compound	space group	system	theory	remark	result
SiHCl3(ads) → SiCl3(ads) + H(ads) on Si-terminated IrSi(011), axes b < a < c, at an Si precoverage of 7.6 nm⁻²	-	A = 1.57 nm²	harmonic transition-state theory on r2SCAN+rVV10//rev-vdW-DF2	the same calculation in rev-vdW-DF2 missed its lab check on clean surfaces' barriers; may be too fast, as any rise to the separated fragments isn't counted	base-10 logarithm of the forward reaction rate constant in s⁻¹ at 200 °C 10.0; base-10 logarithm of the forward reaction rate constant in s⁻¹ at 300 °C 10.3; base-10 logarithm of the forward reaction rate constant in s⁻¹ at 400 °C 10.6; log10 of the reactive uptake coefficient per gas-surface collision at T = 300 °C -1.8
O vacancy with Mg in place of Hf beside it near the interface of amorphous HfO2 on amorphous In2O3	-	within non-crystalline In2O3, 0.6 Å from interface no. 1	r²SCAN	one site in one model; one charge is only metastable; the glass itself may hold the carrier; a nearby site is lower; a lower state of another sort isn't counted; the same calculation in HSE06 missed its lab check	(0/-2) charge transition level above the a-In2O3 VBM 1.93 eV
protolytic elimination of HCl from RhCl2F + HF to form RhClF2 in the gas phase	-	-	collision-limit rate theory on r2SCAN-D4//ωB97X-D3(BJ)	the same calculation in ωB97M-V missed its lab check on rates; no saddle was found, and the real rate may be far lower	base-10 logarithm of an upper limit to the limiting high-pressure rate constant k∞ in cm³ molecule⁻¹ s⁻¹ at 100 °C -16.5; base-10 logarithm of an upper limit to the limiting high-pressure rate constant k∞ in cm³ molecule⁻¹ s⁻¹ at 200 °C -15.0; base-10 logarithm of an upper limit to the limiting high-pressure rate constant k∞ in cm³ molecule⁻¹ s⁻¹ at 300 °C -14.0; base-10 logarithm of an upper limit to the limiting high-pressure rate constant k∞ in cm³ molecule⁻¹ s⁻¹ at 400 °C -13.3
amorphous In-Ga mixed oxide with a molar In-to-Ga ratio of 1:5	-	O atom (bonded to 1 In and 3 Ga at 1.89 to 2.26 Å), sample 6, generated by quenching, no defect introduced	LAK on r2SCAN geometries	such values missed their lab check; a learned potential made the glass	¹⁷O quadrupole coupling constant (C_Q) 3.23 MHz
S in-diffusion at Si-terminated C54 TiSi2(111)	-	axes a < b < c, 1.5 S atoms/nm², from its most stable site up to 2.15 Å deep to that 2.15 to 4.3 Å deep	BEEF-vdW on rescaled rev-vdW-DF2 geometries	not checked against measurements; the clean surface is partly reconstructed; a host atom moved far off its site; metastable, as a structure with a displaced host atom lies lower; the saddle leads to a state with a displaced host atom; not the effective barrier, as the route passes a lower minimum that would trap the atom	ETS − EIS without zero-point energy 2.19 eV
clean NiSi(010) (Pnma setting, b the shortest axis)	-	surface Ni atom (bonded to 4 Si, and to C and Ni of the adsorbate; 0.3 Å above the adsorbate-free surface's top heavy atom) beside intact adsorbed Ni(CO)4, coverage 0.89 × 10¹⁴ cm⁻²	r2SCAN on r2SCAN+rVV10 geometries	the thin slab distorts; the surface is metastable, as it has a lower form; partly dissociated, with a bond stretched by over 18%; at best metastable, as a reacted form is lower	net Bader charge of the nickel atom in the ground state -0.29 e; atoms-in-molecules (AIM) charge on Ni with the core vacancy present and its charge counted 0.01 e
zincblende ZnS	-	interstitial Br, at the global minimum of its migration energy profile	GGA-PBEsol	not checked against measurements	minimum eigenvalue of the elastic dipole tensor P(q = +1), electron chemical potential at the VBM (positive for a defect that expands the host) 12.2 eV; intermediate principal value of the elastic dipole tensor (positive = expansive) for charge state +1, Fermi level at the VBM 14.8 eV; largest elastic dipole eigenvalue at charge +1, Fermi energy at the valence-band maximum (positive if the lattice expands) 22.2 eV
surface reaction Ta(CH3)3Cl2(a) → Ta(CH3)2Cl2(a) + CH3(a) on Si-terminated TaSi2(10-12) with H preadsorbed at 13.8 atoms nm⁻²	-	A = 1.53 nm²	harmonic transition-state theory on r2SCAN+rVV10//rev-vdW-DF2	the same calculation in rev-vdW-DF2 missed its lab check on clean surfaces' barriers; the surface itself rearranges; may be too fast, as any rise to the separated fragments isn't counted	base-10 logarithm of the forward reaction rate constant in s⁻¹ at 200 °C 1.1; base-10 logarithm of the forward reaction rate constant in s⁻¹ at 300 °C 2.9; base-10 logarithm of the forward reaction rate constant in s⁻¹ at 400 °C 4.1; decadic logarithm of the reactive sticking coefficient at 300 °C in the absence of blocking by the layer -9.7
4H-SiC	-	complex of Si-site Mg and Si-site P, 4H polytype, charge 0, spin 1/2, on the quasi-cubic site of Si and the quasi-cubic site of Si, about C1 symmetry, nucleus: Si with 4 C at 1.87 to 1.89 Å, 1.87 Å from the atom with the most spin	DD-PBE0 on HSE06 geometries	the isotropic part lacks core polarization	Si-29 contact hyperfine constant 24.4 MHz; ²⁹Si anisotropic hyperfine parameter b (with A∥ = a + 2b) 0.39 MHz
C-type Y2O3	-	complex of Y-site Si and an O monovacancy, charge 0, spin 1/2, on the Y site with 6 O at a mean 2.28 Å, about C1 symmetry, nucleus: Y with 5 O at 2.21 to 2.32 Å, 3.22 Å from the atom with the most spin	DD-PBE0 on HSE06 geometries	this charge is never the stable one; the isotropic part lacks core polarization	A_iso(⁸⁹Y) 4.37 MHz; axial component b of the ⁸⁹Y hyperfine tensor (where A∥ = a + 2b) -1.72 MHz
Si self-diffusion along the Σ7 (321)[-111] symmetric tilt grain boundary in diamond-cubic Si	-	charge 0	DD-PBE0	not checked against measurements	sum of migration energy along [-111] and any defect formation energy 2.86 eV; sum of migration energy along [1-45] and any defect formation energy 3.01 eV
zincblende BP	-	interstitial C, neutral charge state	HSE	from a small supercell, whose images affect the defect strongly	smallest eigenvalue of the on-site force-constant matrix of C 3.1 eV/Å²; intermediate principal value of the onsite force-constant tensor Φii of the carbon atom 44.8 eV/Å²; on-site spring constant k_max of carbon in the direction of greatest stiffness 49.3 eV/Å²
ordered Ga0.5Al0.5Sb	No. 115	Ga-site Mo, ordered phase of the alloy	HSE	spin-orbit coupling matters here, and is left out; less sure for a partly filled d or f shell	charge-state transition level (+1/0) referenced to the VBM 0.47 eV; charge-state transition level (+1/0) under the CBM 0.62 eV; charge-state transition level (0/-1) referenced to the VBM 0.85 eV; charge-state transition level (0/-1) under the CBM 0.24 eV
protolytic elimination of HBr from TaBr5 + PH3 to form Ta(PH2)Br4 in the gas phase	-	-	CCSD(T)//ωB97X-D3(BJ)	the same calculation in ωB97M-V missed its lab check on activation energies; its basis overbinds saddles with such heavy atoms, so the barrier is probably too low	singlet TS enthalpy relative to isolated reactants (T = 298 K) 80.7 kJ mol⁻¹
SiH2CH3 adsorbed on Si-terminated MnP-type RhSi(011) (axes b < a < c) precovered with 8.8 CH3 per nm²	-	A = 1.58 nm²	optB88-vdW//rev-vdW-DF2	the same calculation in rev-vdW-DF2 missed its lab check on clean surfaces; the layer rearranges into a lower form than its reference; the search may have missed a lower arrangement of the layer	formation energy E_f with respect to gaseous CH4, SiH4 and H2 0.06 eV; adsorption energy difference from the bare surface (positive if weaker) 0.99 eV
gas-phase ion-pair formation e⁻ + ZrCl2(NMe2)2 → ZrCl2(NMe2)⁻ + NMe2⁺ (rearranged) + e⁻	-	-	r2SCAN-D4//ωB97X-D3(BJ)	not checked against measurements	thermochemical threshold at 0 K 8.97 eV
amorphous In-Zn mixed oxide with a molar In-to-Zn ratio of 5:1	-	O atom (bonded to 4 In; 2.85 Å from the defect) at an O vacancy holding one H (charge +1; as H on metal; the missing O was bonded to 3 In; nearest metals In at 2.1 Å, In at 2.3 Å, In at 2.4 Å, Zn at 3.1 Å and In at 3.8 Å)	r²SCAN	such values missed their lab check; a learned potential made the glass	¹⁷O quadrupole coupling constant (C_Q) 2.66 MHz; ηQ 0.24
gaseous Ti(NMe2)	-	name: (dimethylamido)titanium	G0W0@ωB97X-D3(BJ)//ωB97X-D3(BJ)	not checked against measurements; a ground state's spin is unsure	binding energy of occupied level 7 counted down from the HOMO, degenerate levels counted once 13.5 eV; binding energy of occupied level 8 counted down from the HOMO, degenerate levels counted once 14.7 eV; binding energy of occupied level 9 counted down from the HOMO, degenerate levels counted once 15.2 eV; binding energy of occupied level 10 counted down from the HOMO, degenerate levels counted once 15.4 eV; binding energy of occupied level 11 counted down from the HOMO, degenerate levels counted once 19.5 eV; binding energy of occupied level 12 counted down from the HOMO, degenerate levels counted once 22.5 eV
cubic CaF2	-	Ca-site Au, using elemental reference phases for the atomic chemical potentials	rev-vdW-DF2 with HSE06 band edges	not checked against measurements	formation energy with the Fermi level at midgap 10.08 eV; favoured charge state with the Fermi energy at the middle of the band gap -1 e
the aqueous cleavage of the Si-O bond of SiF3-OSi(OH)3 (a cluster model of SiO2) by HF	-	no further explicit waters, etchant at 1 mol/L, associative path	ωB97M-V/SMD//B3LYP-D4	this method missed its lab check	activation free energy at 25 °C (largest rise from the reactants or any earlier minimum) 101.8 kJ mol⁻¹; log10(k_Eyring/s⁻¹) per bond at 25 °C with 1 mol/L etchant -5.0; log k2 (Eyring, per bond, k2 in M⁻¹ s⁻¹, 25 °C, infinite dilution) -5.0
rock-salt SrO with 2 Mg for Sr in 16 formula units	-	one quasi-random cell, stress-free, space group Cm	r2SCAN+rVV10	not checked against measurements	average distance from Mg to its bonded neighbors 2.140 Å; shortest Mg bond length 2.048 Å; effective number of nearest neighbors around Mg 3.6; maximum displacement of magnesium atoms from their ideal sites 0.52 Å; average distance from Sr to its bonded neighbors 2.544 Å; shortest Sr bond length 2.468 Å
quartz (SiO2)	No. 154	complex of Si-site As and O-site C, total magnetization (μB): 0 for q = +1, 1 for q = 0	r²SCAN	it has rearranged away from the named sites; the same atoms are lower as another defect; such energies were too low in their lab check	vertical transition energy for radiative electron capture, initial charge state +1 3.12 eV; E_opt (vertical), electron photoionization to the conduction band from charge 0 5.83 eV; vertical emission energy for radiative capture of a hole by the defect in charge state 0 0.78 eV; vertical excitation energy from the VBM to the defect level, initial charge state +1 3.49 eV
bare GaN(10-10)	-	Cl atom (bonded to N of the surface) of reacted Cl2 (split into Cl (on N) and Cl (on Ga)), coverage 1.01 per nm²	r2SCAN ΔSCF on r2SCAN+rVV10 geometries	its lab check passed, but had no case like this; other products may be lower; less sure, as electrons probably drifted into a level that the hole pulls down	Cl 2p3/2 BE (vs. E_vac of the adsorbate-free surface, one-point calibration to experiment) 205.09 eV
Cl adsorbed on Co/Si-terminated CoSi2(110)	-	1.2 Cl atoms per nm², energetically preferred site	rev-vdW-DF2	this method missed its lab check on pure metals	energy of HCl(g) → adsorbed Cl + ½ H2(g), negative if exothermic -1.10 eV